Simulation summary

| formula | space group | case | theory | remark | result | expt. |
|---|---|---|---|---|---|---|
| Sn3ScLu2O6 | No. 12 | - | HSE | - | mean atomic volume 16 Å^3/atom | - |
| ZnO2 | Pa-3 | - | GGA-PBEsol | - | frequency of the lowest Γ-point optical mode (negative values denote imaginary frequencies) 125.7 1/cm; direction-averaged lattice contribution to the thermal conductivity at 300 K 11.94 W/m·K; average lattice thermal conductivity of the isotopically pure crystal at 300 K 12.20 W/m·K | - |
| Mg2CdZnO4 | P-4m2 | - | TM | - | formation energy from the elements -1.9 eV/atom | - |
| MgLiCsS2 | No. 119 | - | r²SCAN | - | mean atomic volume 25 Å^3/atom | - |
| Ir2MoMg | No. 123 | - | r²SCAN | - | unit cell dimension a 2.869 angstrom; c lattice constant 7.239 angstrom; mass density 14.06 g/cm3; ⟨d_NN⟩ 2.707 angstrom | - |
| In5Sb3S3 | No. 25 | - | LAK | doubtful: it includes the strain energy of another functional's geometry | formation energy from the elements -0.5 eV/atom | - |
| zinc blende ZnS | - | -2% uniaxial strain along [001] | LDA | - | calculated E_g^dir 1.852 eV | unstrained ZnS (β, zincblende, F-43m): band gap = 3.84 eV |
| CaS3 | No. 41 | - | r²SCAN+D3(BJ)-ATM | without LO-TO splitting | highest Γ-point phonon frequency 497 1/cm | - |
| TaMgSb | No. 129 | - | HSE | - | near-Fermi-level density of states (DOS, window half-width ≈ 0.2 eV) 0.414 states/eV per atom | - |
| ordered TiS0.5Se0.5Te | No. 156 | - | r²SCAN+SOC | - | near-Fermi-level density of states (DOS, window half-width ≈ 0.2 eV) 0.593 states/eV per atom | - |
| Ba4PbO5 | I4 | - | r²SCAN | - | frequency of the lowest Γ-point optical mode (negative values denote imaginary frequencies) -65.77 1/cm | - |
| FrKI2 | R-3m | +3% biaxial strain in the (0001) plane | HSE | - | calculated bandgap energy 4.5 eV | - |